{"compound": "the reaction HCHO* → HCO* + H* on Ru(0001)", "method": "RPBE//rev-vdW-DF2", "E_TS − E_IS, with the adsorbed reactant as initial state [eV]": 0.14, "apparent activation barrier, referenced to the gas-phase reactant [eV]": -0.45}
{"compound": "reaction Rh(Cp)* → Rh(cyclo[CCHCHCHCH])* + H* on Rh(111)", "method": "RPBE//rev-vdW-DF2", "E_TS − E_IS, with the adsorbed reactant as initial state [eV]": 1.47}
{"compound": "dissociation step *SiH2N(CH3)2 → *N(CH3)2 + *SiH2 on the (110) facet of Mo", "method": "rev-vdW-DF2", "remark": "this method missed its lab check", "E_TS − E_IS, with the adsorbed reactant as initial state [eV]": 0.44}
{"compound": "RuH(PF3)4(a) → Ru(PF3)4(a) + H(a) on the (110) face of CsCl-prototype RuSi terminated by both Ru and Si", "method": "rev-vdW-DF2", "remark": "this method missed its lab check; only an estimate, as no saddle converged", "E_TS − E_IS, with the adsorbed reactant as initial state [eV]": 0.48}
{"compound": "SiH3Cl(a) → SiH3(a) + Cl(a) on the Si-terminated (111) face of CoSi2", "method": "optB88-vdW//rev-vdW-DF2", "remark": "the same calculation in rev-vdW-DF2 missed its lab check", "E_TS − E_IS, with the adsorbed reactant as initial state [eV]": 0.83, "apparent activation barrier, referenced to the gas-phase reactant [eV]": 0.47}
{"compound": "MoSi2(110) surface step SiH3Cl(a) → SiH2Cl(a) + H(a) (tetragonal phase, Mo/Si-terminated)", "method": "RPBE//rev-vdW-DF2", "remark": "it probably has a faster way to split", "E_TS − E_IS, with the adsorbed reactant as initial state [eV]": 0.11, "apparent activation barrier, referenced to the gas-phase reactant [eV]": -0.59}
{"compound": "reaction ZrCp2* → Zr(cyclo[CCHCHCHCH])(Cp)* + H* on Si-terminated ZrSi2(021) (axes c < a < b)", "method": "rev-vdW-DF2", "remark": "this method missed its lab check", "E_TS − E_IS, with the adsorbed reactant as initial state [eV]": 0.47}
{"compound": "reaction Ir(hfac)(CO)2* → Ir(hfac)(CO)* + CO* on Ir(111)", "system": "hfac: hexafluoroacetylacetonate", "method": "RPBE//rev-vdW-DF2", "E_TS − E_IS, with the adsorbed reactant as initial state [eV]": 0.22, "apparent activation barrier, referenced to the gas-phase reactant [eV]": 0.15}
{"compound": "reaction Ti(N(CH3)2)2N* → Ti(N(CH3)2)N* + N(CH3)2* on N/Ti-terminated TiN(100)", "method": "r2SCAN+rVV10//rev-vdW-DF2", "remark": "the same calculation in rev-vdW-DF2 missed its lab check", "E_TS − E_IS, with the adsorbed reactant as initial state [eV]": 2.03}
{"compound": "*SiClI → *SiCl + *I on the Co/Si-terminated CoSi(100) facet", "method": "RPBE//rev-vdW-DF2", "E_TS − E_IS, with the adsorbed reactant as initial state [eV]": 0.22}
{"compound": "the reaction SiF4* → SiF3* + F* on Si-terminated C54-TiSi2(111)", "method": "r2SCAN+rVV10//rev-vdW-DF2", "remark": "the same calculation in rev-vdW-DF2 missed its lab check; DFT didn't follow the whole path", "E_TS − E_IS, with the adsorbed reactant as initial state [eV]": 0.83, "apparent activation barrier, referenced to the gas-phase reactant [eV]": 0.60}
{"compound": "the reaction C2H5* → C2H4* + H* on Al-terminated θ-CuAl2(001)", "method": "rev-vdW-DF2", "remark": "this method missed its lab check", "E_TS − E_IS, with the adsorbed reactant as initial state [eV]": 1.27}